As1 Cd1 P1 Si1 [Cc] by PET-OMat-S (machine-learned potential) (remark: without LO-TO splitting) → highest Γ-point phonon frequency 451 cm⁻¹
Ge2 Pd6 Sb1 [P-62m] by DFT-PBEsol (remark: without LO-TO splitting) → highest Γ-point phonon frequency 226 cm⁻¹
RbHgBr3 [C2/m] by PET-OMat-S (machine-learned potential) (remark: without LO-TO splitting) → highest Γ-point phonon frequency 176 cm⁻¹
Ge4 Mo1 Nb1 [C2/m] by DFT-PBEsol (remark: without LO-TO splitting) → highest Γ-point phonon frequency 253 cm⁻¹
C3 Fe1 La3 [Cmcm] by DFT-r2SCAN (remark: doubtful; without LO-TO splitting) → highest Γ-point phonon frequency 645 cm⁻¹
C1 Ge1 Si8 [R3m] by PET-MAD-S 1.6 (machine-learned potential) (remark: without LO-TO splitting) → highest Γ-point phonon frequency 759 cm⁻¹
Ca1 In1 N1 Sr1 [Cmcm] by DFT-PBEsol (remark: without LO-TO splitting) → highest Γ-point phonon frequency 434 cm⁻¹
Au1 Co2 Cu1 Sn4 [P-3m1] by DFT-PBEsol (remark: without LO-TO splitting) → highest Γ-point phonon frequency 245 cm⁻¹
Cu1 Ga6 Pd5 [Cmmm] by DFT-PBEsol (remark: without LO-TO splitting) → highest Γ-point phonon frequency 198 cm⁻¹
BaCu2HfSe4 [I222] by DFT-PBEsol (remark: without LO-TO splitting) → highest Γ-point phonon frequency 279 cm⁻¹
CoPtNi2 [I-4m2] by EAM (force field) (remark: without LO-TO splitting) → highest Γ-point phonon frequency 283 cm⁻¹
Mo1 Ru4 Ti5 [P4/mmm] by DFT-PBEsol (remark: without LO-TO splitting) → highest Γ-point phonon frequency 366 cm⁻¹
Al1 Fe1 Mn1 Ti1 [F-43m] by DFT-PBEsol (remark: without LO-TO splitting) → highest Γ-point phonon frequency 360 cm⁻¹
Al1 N1 Ta1 Ti1 [P-6m2] by DFT-PBEsol (remark: without LO-TO splitting) → highest Γ-point phonon frequency 593 cm⁻¹
KRhTe2 [R3m] by DFT-r2SCAN (remark: without LO-TO splitting) → highest Γ-point phonon frequency 195 cm⁻¹
Ca2 Sr5 [C2/m] by PET-OMAD-S (machine-learned potential) (remark: without LO-TO splitting) → highest Γ-point phonon frequency 121 cm⁻¹
As2 Si1 Ti3 Zr3 [P-62m] by MACE-MPA-0 (machine-learned potential) (remark: without LO-TO splitting) → highest Γ-point phonon frequency 403 cm⁻¹
CaRuCoAs2 [I-4m2] by MACE-MPA-0 (machine-learned potential) (remark: without LO-TO splitting) → highest Γ-point phonon frequency 268 cm⁻¹
Mo2 Ni1 Rh1 [Pmmm] by PET-OMat-S (machine-learned potential) (remark: without LO-TO splitting) → highest Γ-point phonon frequency 238 cm⁻¹
Hf2 S4 Se2 Zr1 [Cm] by PET-OMat-S+D3(BJ) (machine-learned potential) (remark: without LO-TO splitting) → highest Γ-point phonon frequency 320 cm⁻¹
Co1 Ti4 Zr1 [P4/mmm] by MACE-MPA-0 (machine-learned potential) (remark: without LO-TO splitting) → highest Γ-point phonon frequency 275 cm⁻¹
N2 Ta1 Y1 [Pnma] by PET-MAD-S 1.6 (machine-learned potential) (remark: without LO-TO splitting) → highest Γ-point phonon frequency 672 cm⁻¹
Nb6 Ru7 Ta1 [C2/m] by PET-OMat-S (machine-learned potential) (remark: without LO-TO splitting) → highest Γ-point phonon frequency 241 cm⁻¹
Mo2 Rh1 Ta3 [Cmmm] by DFT-PBEsol (remark: without LO-TO splitting) → highest Γ-point phonon frequency 243 cm⁻¹